Formula; Symmetry; Case; Method; out-of-plane strain normal to (0001) [%]
CdPSe3; R-3; +1% biaxial strain in the (0001) plane; r2SCAN+D3(BJ); -0.612
NbSiC2; P3m1; +0.8% biaxial strain in the (0001) plane; GGA-PBE; -0.506
MgZn5O6; P31m; -0.75% biaxial strain in the (0001) plane; GGA-PBE; 0.709
GaAlSbBi; P3m1; -0.75% biaxial strain in the (0001) plane; GGA-PBE; 0.305
B2NP; R3m; -0.75% biaxial strain in the (0001) plane; GGA-PBE; 0.180
CdGe2I6; P-3m1; +1% biaxial strain in the (0001) plane; rev-vdW-DF2; -0.736
ordered Si0.5Ge0.125Sn0.375; R3m; -0.8% biaxial strain in the (0001) plane; GGA-PBEsol; 0.452
Ga2InN3; P3m1; -1% biaxial strain in the (0001) plane; GGA-PBEsol; 0.557
MgGaInO4; R3m; -1.5% biaxial strain in the (0001) plane; GGA-PBEsol; 1.438
ordered In0.2Ga0.2Al0.6As; R3m; +1.5% biaxial strain in the (0001) plane; GGA-PBE; -0.715
ordered CuS0.5Se0.5; P3m1; +1.5% biaxial strain in the (0001) plane; LDA; -0.756
Nb4C2PS; P-6m2; +1.2% biaxial strain in the (0001) plane; GGA-PBE; -1.110
Ge2SbGaTe5; P3m1; -0.5% biaxial strain in the (0001) plane; rev-vdW-DF2; 0.537
Co9Rh2Ir; P-62m; +2.25% biaxial strain in the (0001) plane; GGA-PBE; -1.382
3R-MoSe2; R3m; -3% biaxial strain in the (0001) plane; PBE+D3(BJ); 1.888
ordered W0.25Mo0.75N; P-3m1; -1% biaxial strain in the (0001) plane; GGA-PBE; 0.564
ordered GaP0.6As0.4; R3m; -2.25% biaxial strain in the (0001) plane; GGA-PBE; 0.977
InTiZrN; P-6m2; -1.5% biaxial strain in the (0001) plane; GGA-PBE; 1.121
Rb4PtPdF12; R-3m; -2.4% biaxial strain in the (0001) plane; GGA-PBE; 2.151
ordered Sn0.2Si0.8C; R3m; +1.5% biaxial strain in the (0001) plane; GGA-PBE; -0.336
NbSbBr; P3m1; -0.5% biaxial strain in the (0001) plane; PBE+D3(BJ); 0.259
Zn3S2Te; P3m1; -2% biaxial strain in the (0001) plane; LDA; 1.300
AgLaO2; P-6m2; -3% biaxial strain in the (0001) plane; GGA-PBE; 2.154
PbSi5N8; R-3m; +4.5% biaxial strain in the (0001) plane; GGA-PBEsol; -1.691
AlBNAs; P-6m2; +1% biaxial strain in the (0001) plane; PBE+D3(BJ); -0.303
ordered In1.5Ga0.5O3; R3; -3% biaxial strain in the (0001) plane; GGA-PBEsol; 3.140
Mo2W; P-3m1; +2.4% biaxial strain in the (0001) plane; r²SCAN; -1.951
mu-Co7Nb6; -; +1% biaxial strain in the (0001) plane; GGA-PBEsol; -0.731
Al2Ga4N3P3; P3m1; +2% biaxial strain in the (0001) plane; GGA-PBEsol; -1.042
ordered Mg0.5Zn0.5O; P3m1; -2% biaxial strain in the (0001) plane; GGA-PBEsol; 2.132
PtIrMn6; P-6m2; +1.5% biaxial strain in the (0001) plane; GGA-PBE; -0.852
V2Hf3Se10; P-3m1; -3% biaxial strain in the (0001) plane; PBE+D3(BJ); 1.808